According to r2SCAN and PBEsol+U, AuGaCr4S8 [F-43m] has a max. longitudinal piezo coefficient e of 0.14 C m⁻², a longitudinal d_max of 1.6 pC/N, a maximum shear piezoelectric response d_shear of 2.7 pC/N, a magnitude of the hydrostatic piezoelectric coefficient dh of 0.0 pC/N, a longitudinal piezoelectric g constant maximised over direction of 12.5 mV m/N and a maximum piezoelectric coupling k² for the thickness mode of 0.1 %.
According to r2SCAN+U and HSE06, huntite-type lanthanum ferroborate has a max. longitudinal piezo coefficient e of 1.15 C m⁻², a longitudinal d_max of 13.6 pC/N, a maximum shear piezoelectric response d_shear of 31.0 pC/N, a magnitude of the hydrostatic piezoelectric coefficient dh of 0.0 pC/N, a longitudinal piezoelectric g constant maximised over direction of 81.9 mV m/N and a maximum piezoelectric coupling k² for the thickness mode of 3.2 %.
According to r²SCAN, barium indium oxide [No. 25] has a max. longitudinal piezo coefficient e of 0.62 C m⁻², a longitudinal d_max of 6.7 pC/N, a maximum shear piezoelectric response d_shear of 12.1 pC/N, a magnitude of the hydrostatic piezoelectric coefficient dh of 0.1 pC/N, a longitudinal piezoelectric g constant maximised over direction of 44.8 mV m/N and a maximum piezoelectric coupling k² for the thickness mode of 1.6 %.
At the r²SCAN level, strontium tetraborate [No. 31] shows a max. longitudinal piezo coefficient e of 0.49 C m⁻², a longitudinal d_max of 1.5 pC/N, a maximum shear piezoelectric response d_shear of 2.3 pC/N, a magnitude of the hydrostatic piezoelectric coefficient dh of 2.8 pC/N, a longitudinal piezoelectric g constant maximised over direction of 19.2 mV m/N and a maximum piezoelectric coupling k² for the thickness mode of 0.9 %.
At the r²SCAN level, beta-La2WO6 [P212121] shows a max. longitudinal piezo coefficient e of 0.21 C m⁻², a longitudinal d_max of 2.2 pC/N, a maximum shear piezoelectric response d_shear of 10.6 pC/N, a magnitude of the hydrostatic piezoelectric coefficient dh of 0.0 pC/N, a longitudinal piezoelectric g constant maximised over direction of 7.0 mV m/N and a maximum piezoelectric coupling k² for the thickness mode of 0.1 %.
According to r²SCAN, Al7 N8 Y1 [No. 8] has a max. longitudinal piezo coefficient e of 1.57 C m⁻², a longitudinal d_max of 8.2 pC/N, a maximum shear piezoelectric response d_shear of 11.5 pC/N, a magnitude of the hydrostatic piezoelectric coefficient dh of 1.1 pC/N, a longitudinal piezoelectric g constant maximised over direction of 76.4 mV m/N and a maximum piezoelectric coupling k² for the thickness mode of 8.3 %.
At the r2SCAN+U and HSE06 level, In1 Mg2 Mo1 O6 [No. 1] shows a max. longitudinal piezo coefficient e of 1.54 C m⁻², a longitudinal d_max of 10.2 pC/N, a maximum shear piezoelectric response d_shear of 13.7 pC/N, a magnitude of the hydrostatic piezoelectric coefficient dh of 2.8 pC/N, a longitudinal piezoelectric g constant maximised over direction of 56.7 mV m/N and a maximum piezoelectric coupling k² for the thickness mode of 5.6 %.
According to r2SCAN+U and HSE06, La1 O4 Sr1 V1 [No. 107] has a max. longitudinal piezo coefficient e of 0.46 C m⁻², a longitudinal d_max of 3.0 pC/N, a maximum shear piezoelectric response d_shear of 7.4 pC/N, a magnitude of the hydrostatic piezoelectric coefficient dh of 0.7 pC/N, a longitudinal piezoelectric g constant maximised over direction of 13.3 mV m/N and a maximum piezoelectric coupling k² for the thickness mode of 0.4 %.
According to r2SCAN+rVV10 and r2SCAN, Au2 Ba1 Ge1 S4 [No. 23] has a max. longitudinal piezo coefficient e of 0.08 C m⁻², a maximum shear piezoelectric response d_shear of 14.1 pC/N, a magnitude of the hydrostatic piezoelectric coefficient dh of 0.0 pC/N, a maximum piezoelectric coupling k² for the thickness mode of 0.2 %, a maximum thickness-shear electromechanical coupling coefficient k² of 1.3 % and a largest effective e31 of a substrate-clamped film of 0.19 C m⁻².
According to r²SCAN, Ag2 Ge1 Hg1 S4 [No. 7] has a max. longitudinal piezo coefficient e of 0.49 C m⁻², a longitudinal d_max of 12.3 pC/N, a maximum shear piezoelectric response d_shear of 20.8 pC/N, a magnitude of the hydrostatic piezoelectric coefficient dh of 2.3 pC/N, a longitudinal piezoelectric g constant maximised over direction of 97.9 mV m/N and a maximum piezoelectric coupling k² for the thickness mode of 2.2 %.
According to r2SCAN+rVV10 and r2SCAN, Ag3 Ga1 In2 Se6 [No. 5] has a max. longitudinal piezo coefficient e of 0.30 C m⁻², a longitudinal d_max of 9.1 pC/N, a maximum shear piezoelectric response d_shear of 20.5 pC/N, a magnitude of the hydrostatic piezoelectric coefficient dh of 0.0 pC/N, a longitudinal piezoelectric g constant maximised over direction of 88.5 mV m/N and a maximum piezoelectric coupling k² for the thickness mode of 1.1 %.
According to r2SCAN+rVV10 and r2SCAN, Ba2 Ga1 Sc1 Te5 [No. 36] has a max. longitudinal piezo coefficient e of 0.11 C m⁻², a longitudinal d_max of 10.2 pC/N, a maximum shear piezoelectric response d_shear of 17.1 pC/N, a magnitude of the hydrostatic piezoelectric coefficient dh of 4.2 pC/N, a longitudinal piezoelectric g constant maximised over direction of 72.4 mV m/N and a maximum piezoelectric coupling k² for the thickness mode of 0.2 %.
According to r2SCAN+rVV10 and r2SCAN, Cu2InGaTe4 [I-4] has a max. longitudinal piezo coefficient e of 0.03 C m⁻², a longitudinal d_max of 0.4 pC/N, a maximum shear piezoelectric response d_shear of 1.0 pC/N, a magnitude of the hydrostatic piezoelectric coefficient dh of 0.0 pC/N, a longitudinal piezoelectric g constant maximised over direction of 3.7 mV m/N and a maximum piezoelectric coupling k² for the thickness mode of 0.0 %.